DFT results

Zr3AlCN (space group P-3m1), Sn substituting for Zr (next to 3 C), 1 in 18 by DFT (r2SCAN) → lattice constant a 3.275 Å, lattice constant c 19.91 Å, mean distance from the doped site to its 3 nearest neighbours 2.396 Å, change in volume per atom -0.276 %
hexagonal NbPtGe (space group P$\bar{6}$m2, no. 187) by DFT (r2SCAN) → lattice constant a 4.331 Å, lattice constant c 2.949 Å, density 12.50 g/cm³, mean distance to the nearest neighbour 2.635 Å, shortest distance between two atoms 2.501 Å
monoclinic In$_{4}$Al$_{3}$P$_{3}$As$_{4}$ (space group Cm, no. 8), Ge-on-Al substitution (site 2 of 3), 1/9 substitution by DFT (r2SCAN) → lattice constant a 7.174 Å, lattice constant b 4.140 Å, lattice constant c 23.66 Å, mean distance from the doped site to its 4 nearest neighbours 2.523 Å, change in volume per atom 0.476 %
hexagonal tungsten(VI) oxide (space group P6/mmm, no. 191), Cu-on-W substitution, Cu doping level: 16.7% by DFT (r2SCAN) → lattice constant a 7.344 Å, lattice constant c 3.799 Å, mean distance from the doped site to its 6 nearest neighbours 1.911 Å, change in volume per atom -1.160 %
orthorhombic Ga$_{2}$TaSbO$_{8}$ (space group Cmmm, no. 65), Ge-on-Ga substitution, 1/8 substitution by DFT (r2SCAN) → lattice constant a 6.440 Å, lattice constant b 6.573 Å, lattice constant c 6.139 Å, mean distance from the doped site to its 6 nearest neighbours 1.919 Å, change in volume per atom 0.079 %
triclinic K$_{2}$B$_{2}$S$_{7}$ (space group P$\bar{1}$, no. 2), Sr-on-K substitution, 1/8 substitution by hybrid DFT (HSE06) → lattice constant a 6.829 Å, lattice constant b 8.189 Å, lattice constant c 10.59 Å, mean distance from the doped site to its 10 nearest neighbours 3.308 Å, change in volume per atom -1.409 %
rhombohedral InGaAs$_{2}$ (space group R3, no. 146) by DFT (r2SCAN) → lattice constant a 10.22 Å, lattice constant c 12.46 Å
ZrPdAg (space group P4/nmm), V substituting for Zr, 1 in 8 by DFT (r2SCAN) → lattice constant a 3.366 Å, lattice constant c 9.455 Å, mean distance from the doped site to its 14 nearest neighbours 3.043 Å, change in volume per atom -2.076 %
orthorhombic Ga$_{3}$Al$_{2}$B$_{3}$P$_{8}$ (space group P222, no. 16), Ge-on-Ga substitution (site 2 of 2), 1/6 substitution by DFT (r2SCAN) → lattice constant a 5.098 Å, lattice constant b 5.118 Å, lattice constant c 10.34 Å, mean distance from the doped site to its 4 nearest neighbours 2.358 Å, change in volume per atom 0.034 %
monoclinic H$_{4}$FeO$_{2}$Br$_{2}$ (space group C2/m, no. 12) by DFT (r2SCAN) → lattice constant a 7.652 Å, lattice constant b 8.921 Å, lattice constant c 3.795 Å
monoclinic TiMo$_{3}$S$_{5}$Se$_{3}$ (space group Cm, no. 8), Sb-on-Se substitution (site 2 of 3), 1/6 substitution by r2SCAN+rVV10 → lattice constant a 25.49 Å, lattice constant b 3.267 Å, lattice constant c 5.698 Å, mean distance from the doped site to its 3 nearest neighbours 2.778 Å, change in volume per atom 0.480 %
ZnN2F2 (space group C2/m), Ga substituting for Zn, 1 in 7 by r2SCAN+D3(BJ) → lattice constant a 5.517 Å, lattice constant b 3.187 Å, lattice constant c 8.118 Å, mean distance from the doped site to its 6 nearest neighbours 1.946 Å, change in volume per atom 3.532 %
tetragonal Ti$_{2}$WGe$_{2}$ (space group P4/mbm, no. 127), Zr-on-Ti substitution, 1/12 substitution by DFT (r2SCAN) → lattice constant a 6.651 Å, lattice constant c 3.546 Å, mean distance from the doped site to its 6 nearest neighbours 2.716 Å, change in volume per atom 1.367 %
monoclinic InGa$_{2}$AlAs$_{4}$ (space group Pm, no. 6), Pb-on-Al substitution, 1/4 substitution by DFT (r2SCAN) → lattice constant a 7.150 Å, lattice constant b 4.124 Å, lattice constant c 7.157 Å, mean distance from the doped site to its 4 nearest neighbours 2.755 Å, change in volume per atom 3.000 %
monoclinic Sn$_{2}$Ge$_{3}$Si$_{7}$ (space group Cm, no. 8) by DFT (r2SCAN) → lattice constant a 13.33 Å, lattice constant b 4.018 Å, lattice constant c 11.39 Å
MnFe2PtNi2 (space group Pm), Li substituting for Ni (next to 6 Fe, 2 Mn, 3 Ni and 1 Pt), 8.33% Li by DFT (PBEsol) → lattice constant a 4.417 Å, lattice constant b 2.620 Å, lattice constant c 6.232 Å, mean distance from the doped site to its 12 nearest neighbours 2.579 Å, change in volume per atom -0.006 %